{"formula": "adsorbed CH3I on alpha-cristobalite SiO2(101), 4.9 single SiOH/nm²", "case": "molecular adsorption, coverage 0.61 nm⁻²", "xc": "ωB97M-V//r²SCAN+rVV10", "remark": "the same calculation in r2SCAN+rVV10 missed its lab check", "Ead (negative values indicate attraction to the surface) [eV]": -0.45}